First-principles data

amorphous InGaZnO4 of low density (5.24 g/cm³), O atom (bonded to 1 Ga and 3 Zn; to 1 Ga and 2 Zn without the defect; 2.58 Å from the defect) at interstitial H (charge -1; as H on metal; nearest metals Zn at 1.6 Å, Zn at 1.7 Å, Ga at 2.7 Å, Zn at 3.1 Å and In at 3.1 Å)
functional: r²SCAN
remark: not checked against measurements; a learned potential made the glass; usually not the lowest form at this charge; without the cell's charged background, about 0.2 eV higher per unit of positive charge; with the core hole its sign may differ
initial-state oxygen 1s core-electron binding energy minus its mean value in the film without defects: 0.12 eV
O 1s binding energy shift in the initial-state approximation, relative to the same atom without the defect: 0.20 eV

hydrogen interstitial (H_i) in amorphous In-Zn oxide with In:Zn = 1:1, in charge state +1, bonded as H–O(In)3 with O–In distances 2.19, 2.48, 2.56 Å, next O 2.36 Å from H
functional: r²SCAN
remark: a learned potential made the glass; this method's wavenumbers just missed their lab check
harmonic vibrational frequency of the O-H stretch: 3661 cm^-1
r(O–H): 0.969 Å
Bader atomic charge of H: 0.53 e

dimerized (100) face of Si<sub>0.5</sub>Ge<sub>0.5</sub> (2×1 reconstruction, every dimer atom singly H-terminated), Mo(CO)6 adsorbed, in-plane cell area 1.22 nm²
functional: r²SCAN+rVV10
remark: one random arrangement of the alloy
dipole moment change per cell upon adsorption (positive end outward = positive): 0.01 e Å
zero-point correction to the adsorption energy, ΔE<sub>ZPE</sub>: 0.01 eV
entropy change on adsorption (harmonic approximation, 250 °C, 1 bar): -167 J/(mol K)

In-Ga-Zn oxide (amorphous, 3:1:2 metal atomic ratio), 12 O atoms (those within 4 Å of the defect) at an O vacancy holding one H (charge +1; as H on metal; the missing O was bonded to 3 In; nearest metals In at 2.0 Å, In at 2.0 Å, In at 2.2 Å, Ga at 3.5 Å and Zn at 3.7 Å)
functional: r²SCAN
remark: not checked against measurements; a learned potential made the glass; without the cell's charged background, about 0.2 eV higher per unit of positive charge
initial-state ⟨E<sub>B</sub>(defect) − E<sub>B</sub>(no defect)⟩ for the O 1s level of the same atoms: 0.22 eV

single F impurity on a lattice site in the uppermost plane of the stepped (211) surface of Ir, F displaced from the lattice site after relaxation
functional: RPBE on rescaled rev-vdW-DF2 geometries
remark: the same calculation in rev-vdW-DF2 missed its lab check on pure metals; metastable, as the impurity lies lower away from the site
incorporation energy of F in place of Ir (F supplied by gaseous HF minus ½ H<sub>2</sub>, displaced atom going to crystalline Ir): 0.48 eV
energy change on moving the impurity to this site from an equivalent site 4.6 Å below the surface: -4.17 eV

pristine Mo(110), reaction Mo(CO)6 → Mo(CO)5* + CO* at a full inhibitor layer of 2,2,6,6-tetramethyl-3,5-heptanedione (enol) (bound by Hthd → C11H19O2* + ½ H2; 1.3 per nm²), in-plane cell area 1.54 nm²
functional: optB88-vdW//r²SCAN+rVV10
remark: not checked against measurements
ΔE<sub>rxn</sub> (separated reactants → adsorbed products): -3.84 eV

methyl-functionalized amorphous SiO<sub>2</sub> (model of SiOCH) with 2.8 Si-CH<sub>3</sub>/nm² and 1.4 OH/nm², MoO2Cl2 adsorbed on a full inhibitor layer of acetylacetone (enol) (bound by Hacac + OH* → C5H7O2* + H2O; 0.7 per nm²), in-plane cell area 1.45 nm²
functional: r²SCAN+rVV10
remark: not checked against measurements; one patch of a glass that a learned potential made; the slab may have a lower form
molecular ΔE<sub>ads</sub> (negative for binding): -0.47 eV

a single Ru adatom on one layer of pseudomorphic Ir on Ru(0001)
functional: transition-state theory on r²SCAN+rVV10
remark: not checked against measurements; functionals disagree on its spin; the added element's arrangement is assumed
hopping rate per path in the easiest direction at 25 °C: 1.3e+08 s⁻¹
hopping rate per path in the easiest direction at 100 °C: 9e+08 s⁻¹
hopping rate per path in the easiest direction at 250 °C: 8.5e+09 s⁻¹
hopping rate per path in the easiest direction at 400 °C: 3e+10 s⁻¹

diamond cubic Si (space group #227), Pt-O pair (Pt<sub>Si</sub>–O<sub>i</sub>), charge +1, spin 1/2, about Cs symmetry, nucleus: Si with 4 Si at 2.35 to 2.36 Å, 5.84 Å from the atom with the most spin, mean of 2 alike
functional: r²SCAN on HSE06 geometries
remark: probably depends on the cell's size; the isotropic part lacks core polarization
²⁹Si isotropic hyperfine coupling constant: -11.2 MHz
silicon-29 dipolar hyperfine coupling constant (A∥ − A<sub>iso</sub>)/2: -3.13 MHz

isolated slab of 12 cation layers cleaved from bulk α-Al<sub>2</sub>O<sub>3</sub> (corundum, R-3c) along the (10-10) plane, indices referred to a 4.8 × 4.8 × 13.0 Å cell, 2 O adsorbed as peroxide per 62 Å² surface cell on each side
functional: r²SCAN+rVV10
remark: not checked against measurements
mean cation–O bond length for 2-coordinate O at the surface: 1.74 Å
avg. Bader charge of surface O (CN = 2): -1.63 e
mean cation–O bond length for 3-coordinate O at the surface: 1.84 Å
avg. Bader charge of surface O (CN = 3): -1.65 e
mean bond length of peroxide O bound to 2 cations (at the surface): 1.92 Å
mean Bader charge of peroxide O bound to 2 cations (at the surface): -0.86 e

the gas-phase reaction SiHF3 → SiF3 + H
functional: PBE0-D3(BJ)
Si-H internuclear distance to the outgoing ligand in the undissociated reactant: 1.460 Å
Σ(Wiberg-Mayer bond orders) to the leaving ligand: 0.88
k<sub>rel</sub> (relaxed force constant) of the bond undergoing dissociation: 318 N/m
Bader charge of the leaving ligand in the reactant: -0.66 e
vertical electronic dissociation energy (unrelaxed fragments): 416 kJ/mol

O vacancy with one H inside, in amorphous GaZnO (cation ratio Ga:Zn = 1:5), site-averaged value
functional: r²SCAN + transition-state theory
remark: a learned potential made the glass; not checked against measurements
log10 of the hop rate (s⁻¹) for the lowest-barrier jump of metal-bound H to form a hydroxyl, charge state +1, 100 °C: -2.7
log10 of the hop rate (s⁻¹) for the lowest-barrier jump of metal-bound H to form a hydroxyl, charge state +1, 250 °C: 1.8
log10 of the hop rate (s⁻¹) for the lowest-barrier jump of metal-bound H to form a hydroxyl, charge state +1, 400 °C: 4.4

Cu (space group #225), (111) cleavage through a layer of substitutional Mg on Cu sites, 4.52 Mg atoms/nm² (1 per 4 primitive surface cells), charge-neutral supercell, cleaved between atomic layers 2.06 Å apart
functional: PBEsol on rescaled r²SCAN geometries
remark: the same calculation in r2SCAN missed its lab check
change in relaxed work of separation per Mg atom (bulk-to-surface segregation energy, negative if embrittling): -0.70 eV
relative change in relaxed work of separation with respect to the pure crystal: -15.5 %

single Ru-for-Ta substitution 4.2 Å under the terminating Si plane of TaSi<sub>2</sub>(10-12)
functional: rev-vdW-DF2
remark: this method missed its lab check on pure metals
substitutional formation energy E<sub>form</sub> (Ru supplied by solid ruthenium, Ta removed to solid tantalum): 0.72 eV

hydrolytic splitting of the silicon–oxygen bond of SiF<sub>3</sub>-OH with water as solvent, in neat water with 3 additional explicit waters, associative route
functional: ωB97M-V/C-PCM//B3LYP-D4
remark: this method missed its lab check
fourth transition-state free energy with respect to infinitely separated reactants (silicon–oxygen bond cleavage, 25 °C): 22.0 kJ/mol
relative Gibbs energy of the post-reaction complex (25 °C, separated reactants as zero): 16.4 kJ/mol

the aqueous cleavage of the Si-N bond of Si(NH2)3-NHSi(OH)3 (a cluster model of silicon nitride) by F⁻, 3 further explicit waters, etchant at 1 mol/L, associative path
functional: ωB97M-V/SMD//B3LYP-D4
remark: this method missed its lab check; ωB97M-V's Si-N barriers are far below those from measured etch rates
ΔG‡ at 25 °C (maximum rise in G from the reactants or any prior minimum): 50.0 kJ/mol
log10 of the per-bond transition state theory rate in s⁻¹ at 25 °C in 1 M etchant: 4.0
log_10 of the per-bond second-order Eyring rate constant (M⁻¹ s⁻¹) at 25 °C in the dilute limit: 4.0

Au (space group #225), Au-site Pt at the energy barrier top for 1/6[11-2] shear on (111)
functional: r²SCAN
remark: not checked against measurements
ΔE<sub>seg</sub> (site adjacent to the fault plane, nearest position, negative = segregation favored): 0.060 eV
minimum segregation energy among sites near the fault, negative if attractive: 0.005 eV
change in fault energy per 1% of sites, estimated for a dilute random solid solution: 2.6 mJ/m²

β-Si<sub>3</sub>N<sub>4</sub>(0001) (NH<sub>2</sub>: 6.0/nm², NH: 6.0/nm²), reaction N-H* + AlMe2(OiPr) → N-AlMe2* + iPrOH (first ligand exchange), A<sub>cell</sub> = 1.50 nm²
functional: HSE06-D3(BJ)//r²SCAN+rVV10
theoretical gap between the highest occupied and lowest unoccupied levels of the unreacted thin slab (surface states included): 4.14 eV
E<sub>HOMO</sub> − E<sub>vac</sub> of the slab before the reaction step: -4.87 eV
energy of the slab's lowest unoccupied state relative to the vacuum level before reaction: -0.73 eV
theoretical E<sub>gap</sub> (thin slab, incl. surface states, TS): 4.25 eV
theoretical band gap of the thin slab after the reaction step (surface states included, any gas-phase product removed): 4.12 eV
position of the slab's highest filled level on the vacuum scale following the reaction and release of any volatile product: -5.02 eV

amorphous ternary oxide containing indium and zinc in a mole ratio of 5 to 1, O atom (neighbours In at 2.08 Å (which has 6 O), In at 2.22 Å (6 O), Zn at 2.25 Å (5 O), In at 2.27 Å (6 O)), defect-free, melt-quenched sample 2
functional: LAK ΔSCF on r²SCAN geometries
remark: not checked against measurements; a learned potential made the glass
ΔBE(O 1s) relative to the O mean in the defect-free film: -0.43 eV

ZrO<sub>2</sub> in the polar orthorhombic Pca2_1 structure with Al replacing 6.25% of the cations and O vacancies on 1.56% (compensating) and 1.56% (uncompensated) of the O sites, σ = 0, Zr<sub>30</sub>Al<sub>2</sub>O<sub>62</sub> SQS (one configuration), monodomain, direction 1 = longest axis, direction 3 = +P defined from the fluorite structure
functional: HSE
remark: not checked against measurements
piezoelectric constant e<sub>33</sub>: -1.12 C/m2
piezoelectric constant e<sub>31</sub>: -1.56 C/m2
piezoelectric constant e<sub>32</sub>: -1.48 C/m2
piezoelectric constant e<sub>15</sub>: -0.30 C/m2
piezoelectric constant e<sub>24</sub>: 0.85 C/m2

pristine AlN(10-10), etch step *AlCl + HCl(g) → *AlCl-Cl + H (on 1 N) (HCl splitting its H-Cl bond; once the site has reacted with 1 HCl), A<sub>cell</sub> = 0.93 nm²
functional: r²SCAN+rVV10
remark: not checked against measurements; a barrierless path may exist; a higher saddle may lie on the way; other bonds change too; the product isn't quite the equation's; the saddle covers only a later part of the step; the saddle covers only part of the step
back-reaction barrier: 0.05 eV

nitrided SiO2 on the polar faces of 4H-SiC, C atom (bonded to 3 Si at 1.98 to 2.00 Å; 0.0 Å from the defect's centre; 0.4 Å into the amorphous SiO2 from the interface at the Si face (0001) of 4H-SiC) at a C dangling bond (backed by three Si, a C adatom over a second-layer C) (charge 0; spin moment 1 μB; 0.4 Å into the amorphous SiO2 from the interface at the Si face (0001) of 4H-SiC) in a stack
functional: r²SCAN ΔSCF on HSE06 geometries
remark: atoms' shifts narrowly missed their lab check; one small model of the interface; the mean of any spin-split line
C 1s BE shift vs. the same atom without the defect: -0.05 eV

HfO2 (space group P42/nmc), interstitial Ta
functional: HSE
remark: this charge state isn't settled
shortest Ta–O separation, defect charge +5: 1.95 Å
shortest Ta–O separation, defect charge +3: 2.15 Å
shortest Ta–O separation, defect charge +1: 2.16 Å

CH3NHCH adsorbed on Si-terminated MnP-type RhSi(011) (axes b < a < c)
functional: RPBE//rev-vdW-DF2
remark: the same calculation in rev-vdW-DF2 missed its lab check
formation energy referenced to gas-phase CH<sub>4</sub>, NH<sub>3</sub> and H<sub>2</sub>: 2.70 eV

elementary step CH<sub>2</sub>CCHCCH<sub>2</sub>* → CH<sub>2</sub>CCH* + CH<sub>2</sub>C* on Al<sub>3</sub>Sc(111) with mixed Al/Sc termination
functional: optB88-vdW//rev-vdW-DF2
remark: not checked against measurements
energy change of the surface reaction, each species adsorbed on its own: 0.11 eV

GaAs (space group #216), tin on a gallium site at a coherent twin boundary (CTB) on (111), twinned by rotation, not reflection, net charge +1
functional: HSE06 on r²SCAN geometries (VASP)
remark: not checked against measurements; uncertain by about 0.005 eV from the potential step across the fault
dopant segregation energy at the site closest to the fault plane, taken from the side of the polar fault with the lower dopant energy, negative values meaning segregation is favored: -0.023 eV

reaction MoCl(CO)₃(g) → Mo(CO)₃(g) + Cl(g)
functional: PBE0-D3(BJ)//ωB97X-D3(BJ)
remark: not checked against measurements
BDE(0 K): 3.61 eV

TiN(111), with a full layer of O in the places of the next N, and H on one O in three, reaction O-H* + RuCpEt(CO)2 → O-RuEt(CO)2* + CpH (RuCpEt(CO)2 = dicarbonyl(cyclopentadienyl)(ethyl)ruthenium), 0.93 nm² cell, gas at 10 Pa
functional: transition-state theory on r²SCAN+rVV10
remark: this method missed its lab check on sticking probabilities; from a constrained structure, not a true saddle; with estimated vibrations
log₁₀ of the net reaction rate per surface site (s⁻¹) at 150 °C, side reactions ignored: -11.6
log₁₀ of the net reaction rate per surface site (s⁻¹) at 250 °C, side reactions ignored: -9.9
log₁₀ of the net reaction rate per surface site (s⁻¹) at 350 °C, side reactions ignored: -8.7
log₁₀ of the net reaction rate per surface site (s⁻¹) at 450 °C, side reactions ignored: -7.8

Br on P's site in free-standing monolayer phosphorene
functional: HSE
remark: such values missed their lab check
(0/-) thermodynamic transition level above the valence band edge: 1.76 eV
(0/-) thermodynamic transition level below the conduction band edge: -0.16 eV
defect level ε(0/-1) with respect to the vacuum level: -3.70 eV

TiO<sub>2</sub> (space group #136), [10-1](101) slip, interplanar spacing 0.76 Å at the slip plane
functional: PBEsol on r²SCAN geometries
remark: not checked against measurements; the crystal is soft or unstable, so it depends on the cell's height
unstable stacking energy, atoms relaxed laterally as well as along the fault normal: 1800 mJ/m²

P42/nmc tetragonal Hf<sub>0.5</sub>Zr<sub>0.5</sub>O<sub>2</sub>:N (6.25% of anion sites) with charge-compensating V_O (3.12% of O sites), zero stress, one Hf<sub>16</sub>Zr<sub>16</sub>O<sub>58</sub>N<sub>4</sub> special quasirandom structure (SQS)
functional: r²SCAN+rVV10
remark: this method missed its lab check; the tetragonal cell is distorted, and is tetragonal only on average; the cell is held, and may deform if free
⟨ε^S⟩, static relative permittivity: 38.0
ε<sub>min</sub>^S (static, smallest principal value): 22.4
median principal value of the static relative permittivity tensor, constant strain: 45.2
largest principal static ε<sub>r</sub> at constant strain: 46.4

gaseous Sn(iPr)(NMe2)3, name: tris(dimethylamido)(isopropyl)tin
functional: ωB97M-V without VV10//ωB97X-D3(BJ)
remark: not checked against measurements
average static electronic dipole polarizability: 26.4 Å3